Relaxed structures from a DFT study of N on O's site next to interstitial H in HfO2 (Pca21); at a 3-fold site of O

They can include metastable forms, forms that only their symmetry keeps from distorting, and reference structures, such as a clean host or a free molecule. Many lattices were held, and may come from another functional. Learned potentials proposed many of the starting structures, and made any amorphous part.

A supercell with the defect (1 H, 32 Hf, 1 N and 63 O atoms, charge +2), relaxed in r2SCAN:
97
Lattice="10.4922 0 0 0 5.0301 10.1176 5.2461 -10.0602 0" pbc="T T T"
Hf 5.417 -8.901 0.013
Hf 13.281 -6.194 0.013
Hf 10.677 -3.88 0.011
Hf 2.797 -1.162 0.014
Hf 8.032 -1.186 0.002
O 6.654 -0.161 1.22
O 6.637 -5.239 1.25
O 11.889 -5.218 1.27
O 4.029 -4.821 1.273
O 9.254 -4.831 1.261
O 1.408 -0.202 1.293
O 9.267 0.193 1.276
O 4.014 0.253 1.251
O 6.004 -2.857 1.732
O 5.961 -7.906 1.846
O 11.211 -7.869 1.786
O 8.563 -7.187 1.833
O 13.835 -7.164 1.834
O 11.205 -2.862 1.83
O 3.389 -2.16 1.839
O 8.558 -2.16 1.839
Hf 5.162 -1.124 2.381
Hf 5.08 -6.198 2.519
Hf 10.326 -6.198 2.518
Hf 7.704 -3.901 2.452
Hf 12.956 -3.842 2.522
Hf 10.316 -1.168 2.519
Hf 2.463 1.157 2.547
Hf 7.708 1.199 2.511
O 6.51 -0.106 3.734
O 6.519 -5.23 3.794
O 11.708 -5.207 3.799
O 3.85 -4.805 3.834
O 9.071 -4.797 3.8
O 1.178 -0.182 3.822
O 3.866 -0.037 3.811
O 9.125 0.264 3.797
O 9.789 -7.228 4.304
O 12.483 -2.829 4.335
O 6.872 -2.682 4.314
N 5.431 -2.269 4.266
O 9.711 -2.183 4.333
O 12.424 -7.885 4.354
O 15.076 -7.117 4.386
O 1.964 2.119 4.385
H 5.422 -1.567 5.002
Hf 8.087 -6.221 5.054
Hf 13.255 -6.217 5.08
Hf 10.673 -3.854 5.061
Hf 2.636 -1.095 5.139
Hf 8.119 -1.05 5.069
Hf 5.419 1.17 5.059
Hf 10.656 1.233 5.067
Hf 5.388 -4.162 5.2
O 11.893 -5.209 6.326
O 9.293 -4.839 6.312
O 6.61 -0.243 6.295
O 4.003 0.175 6.324
O 9.257 0.205 6.321
O 6.683 -5.296 6.357
O 14.487 -4.933 6.407
O 11.852 -0.162 6.359
O 3.39 -2.234 6.739
O 11.225 -2.823 6.843
O 8.566 -2.168 6.843
O 5.932 -2.946 6.918
O 0.696 2.147 6.915
O 5.94 2.15 6.854
O 8.562 2.826 6.895
O 3.343 2.86 6.87
Hf 10.327 -6.203 7.593
Hf 7.705 -3.854 7.61
Hf 12.943 -3.865 7.603
Hf 5.069 -1.212 7.611
Hf 10.301 -1.169 7.611
Hf 2.464 1.197 7.62
Hf 7.672 1.157 7.598
Hf 10.311 3.789 7.682
O 11.713 -5.217 8.841
O 9.095 -4.844 8.849
O 6.461 -0.214 8.843
O 6.471 -5.238 8.881
O 14.326 -4.846 8.885
O 11.714 -0.199 8.861
O 3.839 0.17 8.852
O 9.084 0.191 8.853
O 7.167 -2.877 9.415
O 12.41 -2.845 9.375
O 4.529 -2.184 9.404
O 9.774 -2.164 9.387
O 1.927 2.165 9.425
O 7.164 2.156 9.379
O 4.542 2.868 9.404
O 9.787 2.853 9.459
Hf 10.665 -3.838 10.088
Hf 8.032 -1.188 10.113
Hf 5.409 1.166 10.096

A supercell with the defect (1 H, 32 Hf, 1 N and 63 O atoms, charge +2), relaxed in HSE06:
97
Lattice="10.4922 0 0 0 5.0301 10.1176 5.2461 -10.0602 0" pbc="T T T"
Hf 5.413 -8.898 0.021
Hf 8.03 -6.224 0.002
Hf 13.279 -6.198 0.02
Hf 10.676 -3.876 0.023
Hf 2.795 -1.165 0.02
Hf 8.03 -1.191 0.012
O 6.659 -0.156 1.227
O 6.649 -5.23 1.253
O 11.899 -5.208 1.275
O 4.039 -4.832 1.278
O 9.263 -4.841 1.267
O 1.416 -0.193 1.297
O 4.022 0.244 1.252
O 9.275 0.182 1.282
O 6.017 -2.846 1.72
O 5.969 -7.896 1.834
O 11.22 -7.86 1.774
O 8.573 -7.198 1.821
O 13.845 -7.177 1.821
O 11.215 -2.852 1.82
O 3.399 -2.172 1.826
O 8.57 -2.174 1.827
Hf 5.164 -1.125 2.384
Hf 5.08 -6.203 2.525
Hf 10.327 -6.203 2.527
Hf 7.708 -3.902 2.455
Hf 12.956 -3.839 2.531
Hf 10.316 -1.172 2.528
Hf 7.706 1.201 2.522
Hf 2.462 1.16 2.551
O 6.495 -0.094 3.738
O 6.508 -5.221 3.797
O 11.697 -5.196 3.803
O 3.842 -4.812 3.843
O 9.062 -4.811 3.802
O 1.168 -0.172 3.828
O 3.852 -0.052 3.81
O 9.113 0.252 3.804
O 12.414 -7.871 4.34
O 9.779 -7.241 4.293
O 12.478 -2.817 4.323
O 6.871 -2.671 4.303
N 5.458 -2.279 4.256
O 9.706 -2.193 4.324
O 15.065 -7.131 4.371
O 1.953 2.13 4.373
H 5.422 -1.576 4.986
Hf 8.087 -6.225 5.06
Hf 13.256 -6.22 5.089
Hf 10.673 -3.851 5.069
Hf 2.63 -1.094 5.148
Hf 8.123 -1.056 5.083
Hf 5.42 1.174 5.068
Hf 10.654 1.237 5.074
Hf 5.39 -4.157 5.208
O 11.907 -5.196 6.329
O 9.306 -4.85 6.314
O 6.624 -0.229 6.299
O 4.013 0.164 6.324
O 9.269 0.193 6.326
O 6.695 -5.281 6.356
O 14.501 -4.943 6.412
O 11.862 -0.15 6.366
O 3.398 -2.245 6.726
O 11.234 -2.81 6.83
O 8.576 -2.178 6.836
O 5.95 2.163 6.842
O 5.943 -2.934 6.905
O 0.705 2.161 6.903
O 3.351 2.849 6.859
O 8.57 2.813 6.881
Hf 10.325 -6.206 7.6
Hf 12.944 -3.86 7.609
Hf 7.703 -3.849 7.617
Hf 5.066 -1.215 7.616
Hf 10.303 -1.171 7.62
Hf 2.462 1.203 7.63
Hf 7.672 1.161 7.607
Hf 10.309 3.784 7.691
O 11.698 -5.204 8.844
O 6.445 -0.204 8.847
O 6.456 -5.228 8.884
O 9.081 -4.855 8.851
O 14.311 -4.859 8.89
O 11.7 -0.187 8.868
O 3.825 0.16 8.855
O 9.07 0.178 8.858
O 7.155 -2.868 9.404
O 12.399 -2.833 9.363
O 4.516 -2.197 9.388
O 9.763 -2.176 9.377
O 1.914 2.178 9.413
O 7.152 2.168 9.367
O 9.774 2.84 9.447
O 4.53 2.856 9.392
Hf 10.663 -3.834 10.095
Hf 5.406 1.17 10.104

A supercell with the defect (1 H, 32 Hf, 1 N and 63 O atoms, charge +2), relaxed in PBEsol:
97
Lattice="10.4922 0 0 0 5.0301 10.1176 5.2461 -10.0602 0" pbc="T T T"
Hf 5.418 -8.903 0.011
Hf 13.282 -6.194 0.011
Hf 10.678 -3.882 0.008
Hf 2.799 -1.161 0.012
Hf 8.033 -1.187 0
O 6.653 -0.162 1.224
O 6.635 -5.24 1.254
O 11.887 -5.22 1.274
O 4.028 -4.82 1.277
O 9.253 -4.83 1.264
O 1.406 -0.203 1.297
O 9.264 0.194 1.28
O 4.01 0.256 1.255
O 6.005 -2.86 1.733
O 5.962 -7.907 1.844
O 11.21 -7.872 1.785
O 8.563 -7.184 1.832
O 13.835 -7.162 1.834
O 11.205 -2.864 1.826
O 3.389 -2.159 1.836
O 8.559 -2.159 1.836
Hf 5.162 -1.126 2.38
Hf 5.079 -6.197 2.517
Hf 10.324 -6.197 2.516
Hf 7.704 -3.902 2.451
Hf 12.953 -3.843 2.519
Hf 10.315 -1.167 2.516
Hf 2.461 1.157 2.545
Hf 7.707 1.198 2.508
O 6.514 -0.111 3.738
O 6.522 -5.231 3.798
O 11.709 -5.21 3.804
O 3.848 -4.804 3.837
O 9.074 -4.795 3.804
O 1.179 -0.183 3.825
O 3.872 -0.04 3.816
O 9.129 0.269 3.8
O 9.788 -7.227 4.302
O 12.479 -2.831 4.334
O 6.872 -2.681 4.312
N 5.445 -2.27 4.261
O 9.709 -2.183 4.329
O 12.424 -7.889 4.353
O 15.077 -7.113 4.386
O 1.965 2.117 4.384
H 5.426 -1.555 5.006
Hf 8.088 -6.219 5.052
Hf 13.256 -6.216 5.078
Hf 10.676 -3.855 5.058
Hf 2.636 -1.095 5.14
Hf 8.123 -1.047 5.065
Hf 5.419 1.168 5.055
Hf 10.658 1.233 5.065
Hf 5.386 -4.163 5.199
O 11.891 -5.21 6.33
O 9.291 -4.837 6.316
O 6.607 -0.247 6.299
O 4.002 0.176 6.329
O 9.256 0.208 6.325
O 6.682 -5.299 6.363
O 14.483 -4.931 6.412
O 11.85 -0.162 6.363
O 3.389 -2.234 6.739
O 11.225 -2.825 6.841
O 8.567 -2.167 6.84
O 5.931 -2.946 6.914
O 0.696 2.145 6.913
O 5.939 2.147 6.851
O 8.562 2.827 6.892
O 3.343 2.861 6.868
Hf 10.325 -6.203 7.59
Hf 7.703 -3.854 7.607
Hf 12.94 -3.866 7.602
Hf 5.067 -1.212 7.609
Hf 10.298 -1.169 7.609
Hf 2.463 1.196 7.619
Hf 7.67 1.155 7.594
Hf 10.309 3.79 7.679
O 11.713 -5.219 8.845
O 6.462 -0.216 8.848
O 6.472 -5.239 8.885
O 9.096 -4.843 8.853
O 14.327 -4.845 8.889
O 11.716 -0.202 8.864
O 3.841 0.171 8.857
O 9.085 0.193 8.857
O 7.166 -2.878 9.411
O 12.409 -2.847 9.375
O 4.527 -2.183 9.402
O 9.772 -2.162 9.386
O 1.927 2.163 9.423
O 7.163 2.154 9.376
O 4.541 2.87 9.402
O 9.787 2.854 9.458
Hf 10.664 -3.84 10.086
Hf 8.032 -1.187 10.111
Hf 5.41 1.165 10.094

A supercell with the defect (1 H, 32 Hf, 1 N and 63 O atoms, charge +2), relaxed in RPBE:
97
Lattice="10.4922 0 0 0 5.0301 10.1176 5.2461 -10.0602 0" pbc="T T T"
Hf 5.422 -8.905 0.003
Hf 13.283 -6.19 0.004
Hf 2.8 -1.161 0.005
O 6.622 -5.255 1.244
O 6.644 -0.171 1.212
O 4.001 0.267 1.247
O 11.873 -5.233 1.261
O 4.015 -4.805 1.264
O 9.241 -4.815 1.251
O 1.395 -0.215 1.285
O 9.253 0.209 1.267
O 5.982 -2.877 1.75
O 11.194 -7.887 1.805
O 11.187 -2.881 1.846
O 5.946 -7.924 1.868
O 8.547 -7.168 1.853
O 13.817 -7.141 1.859
O 3.369 -2.141 1.86
O 8.537 -2.138 1.86
Hf 7.7 -3.9 2.443
Hf 5.158 -1.128 2.377
Hf 5.08 -6.194 2.51
Hf 10.323 -6.193 2.508
Hf 12.953 -3.845 2.509
Hf 10.314 -1.166 2.506
Hf 2.463 1.154 2.539
Hf 7.709 1.197 2.498
O 6.527 -0.122 3.727
O 6.536 -5.242 3.788
O 11.722 -5.224 3.792
O 3.86 -4.792 3.819
O 9.083 -4.776 3.795
O 1.193 -0.199 3.811
O 3.886 -0.018 3.809
O 9.143 0.281 3.786
O 9.808 -7.206 4.322
O 6.863 -2.691 4.329
N 5.419 -2.256 4.281
O 9.721 -2.17 4.345
O 15.099 -7.093 4.412
O 12.499 -2.853 4.355
O 1.987 2.097 4.406
O 7.197 2.15 4.378
Hf 8.088 -6.217 5.044
Hf 10.676 -3.856 5.049
H 5.424 -1.55 5.021
Hf 5.418 1.167 5.048
Hf 13.254 -6.215 5.068
Hf 2.648 -1.099 5.125
Hf 8.118 -1.042 5.051
Hf 10.662 1.23 5.057
Hf 5.383 -4.166 5.186
O 11.875 -5.227 6.319
O 9.274 -4.822 6.306
O 6.596 -0.261 6.289
O 11.842 -0.183 6.346
O 3.993 0.186 6.319
O 9.243 0.224 6.313
O 6.667 -5.317 6.354
O 14.467 -4.916 6.398
O 3.379 -2.22 6.757
O 5.916 -2.966 6.935
O 11.208 -2.845 6.862
O 8.55 -2.153 6.851
O 5.922 2.128 6.874
O 11.172 2.122 6.937
O 8.546 2.848 6.917
O 3.329 2.877 6.887
Hf 10.326 -6.201 7.582
Hf 7.706 -3.858 7.599
Hf 12.94 -3.867 7.594
Hf 5.071 -1.213 7.606
Hf 10.298 -1.168 7.598
Hf 2.466 1.19 7.607
Hf 7.672 1.155 7.587
Hf 10.311 3.793 7.669
O 11.73 -5.235 8.835
O 9.113 -4.828 8.843
O 6.481 -0.231 8.838
O 11.733 -0.218 8.849
O 3.857 0.183 8.844
O 9.103 0.209 8.845
O 6.49 -5.254 8.873
O 14.345 -4.828 8.876
O 7.186 -2.895 9.432
O 12.428 -2.864 9.395
O 4.547 -2.164 9.429
O 9.791 -2.144 9.404
O 1.95 2.142 9.444
O 7.184 2.136 9.4
O 4.561 2.888 9.424
O 9.81 2.877 9.48
Hf 10.666 -3.842 10.079
Hf 8.034 -1.183 10.104
Hf 10.68 1.146 10.113
Hf 5.411 1.163 10.084
Hf 8.035 3.848 10.107
